formula  space group  case  theory  remark  result
cubic diamond (C)  -  (Al_{C} + S_{C}) complex, q = 0, S = 1/2, approximate Cs symmetry  r2SCAN on HSE06 geometries  -  net spin magnetization summed over all Al sites 0.00 electrons; net spin magnetization summed over all C sites 0.69 electrons; net spin magnetization summed over all S sites 0.31 electrons
ordered Hf0.5Zr0.5O2  Pc, monoclinic  (Al_{Zr} + La_{Zr}) complex, polar orthorhombic phase, alternating Hf/Zr (001) layers, charge state -1, S = 1/2, approximately C1 symmetry  PBEsol on HSE06 geometries  this charge is never the stable one  net spin magnetization summed over all Al sites 0.00 electrons; net spin magnetization summed over all Hf sites 0.00 electrons; net spin magnetization summed over all La sites 0.02 electrons; net spin magnetization summed over all O sites 0.99 electrons; net spin magnetization summed over all Zr sites -0.01 electrons
wurtzite AlN  P6_3mc, hexagonal  (Zr_{Al} + N_{i}) complex, defect charge -1, electron spin 1/2, point symmetry ~C1  PBEsol on HSE06 geometries  this charge is never the stable one  net spin magnetization summed over all Al sites 0.09 electrons; net spin magnetization summed over all N sites 0.91 electrons; net spin magnetization summed over all Zr sites 0.00 electrons
α-Al2O3  R-3c, rhombohedral  (C_{O} + Si_{Al}) complex, net charge +1, spin quantum number 1, approx. C1 local symmetry  DD-PBE0 on HSE06 geometries  -  net spin magnetization summed over all Al sites 0.17 electrons; net spin magnetization summed over all C sites 1.46 electrons; net spin magnetization summed over all O sites 0.37 electrons; net spin magnetization summed over all Si sites 0.01 electrons
β-Ga2O3  C2/m  Al on Ga's site next to Li on Ga's site, charge -1, spin 1/2, on the Ga site with 4 O at a mean 1.84 Å and the Ga site with 6 O at a mean 2.00 Å, about C1 symmetry  r2SCAN on HSE06 geometries  -  net spin magnetization summed over all Al sites 0.00 electrons; net spin magnetization summed over all Ga sites -0.02 electrons; net spin magnetization summed over all Li sites 0.00 electrons; net spin magnetization summed over all O sites 1.02 electrons
C-type Y2O3  -  (Al_{Y} + N_{O}) complex, net charge +2, electron spin 1/2, host Y site with 6 bonds to O averaging 2.28 Å, symmetry close to C1  PBEsol on HSE06 geometries  -  net spin magnetization summed over all Al sites 0.00 electrons; net spin magnetization summed over all N sites 0.70 electrons; net spin magnetization summed over all O sites 0.28 electrons; net spin magnetization summed over all Y sites 0.01 electrons